DFT results

With r2SCAN+U, we obtain for CaMnF6 [C2/m] a computed bandgap of 3.92 eV.
With HSE06 hybrid DFT, we obtain for CaRh6Se8 [R-3, No. 148] a computed bandgap of 0.00 eV.
With HSE06 hybrid DFT, we obtain for H2O6P2Pa [P-3m1, No. 164] a computed bandgap of 3.54 eV.
With HSE06 hybrid DFT, we obtain for Br8Cs2Mg3 [C2/m, No. 12] a computed bandgap of 4.99 eV.